{"formula": "β-MoGe2", "sg": "I4/mmm", "case": "Pb substituting for Mo, 20% Pb", "xc": "hybrid DFT (HSE06)", "density of states within about 0.4 eV of the Fermi level [states/eV per atom]": 0.345}
{"formula": "CaNi3O4", "sg": "Pm-3n, No. 223", "case": "point defect V_{Ni}^0, 32 atoms/cell", "xc": "DFT-PBEsol", "density of states within about 0.4 eV of the Fermi level [states/eV per atom]": 0.539, "spin polarisation near the Fermi level [%]": -5.28, "net spin moment of the cell [μB]": 0.448, "largest spin moment on one atom [μB]": 0.186}
{"formula": "Ni6AuAg3In2", "sg": "P3m1, No. 156", "case": "point defect Au_{i}^0, 36 atoms/cell", "xc": "hybrid DFT (HSE06)", "density of states within about 0.4 eV of the Fermi level [states/eV per atom]": 0.473}
{"formula": "Zr2Ni3", "sg": "Cmce", "xc": "DFT-PBEsol", "density of states within about 0.4 eV of the Fermi level [states/eV per atom]": 1.002}